Simulation summary

Q: What does HSE give for RbCuInF6 (P312)?
A: The calculated energy gap is 0.00 eV.